First-principles data

| crystal | symmetry | method | r2SCAN+SOC band gap [eV] |
|---|---|---|---|
| F5KNa2Zn | No. 71 | r2SCAN with spin–orbit coupling | 5.15 |
| AcAs2Li2Na | No. 164 | r2SCAN with spin–orbit coupling | 1.07 |
| C12H20Cl2PdS2 | P-1 | r2SCAN with spin–orbit coupling | 2.12 |
| KLiPtBr6 | P312 | r2SCAN with spin–orbit coupling | 1.70 |
| C17H12ClNO | No. 2 | r2SCAN with spin–orbit coupling | 2.66 |
| alpha-O7P2Zn2 | - | r2SCAN with spin–orbit coupling | 4.56 |
| C7H9LiO9S | No. 2 | r2SCAN with spin–orbit coupling | 2.45 |
| Br6SrTh | No. 51 | r2SCAN with spin–orbit coupling | 2.69 |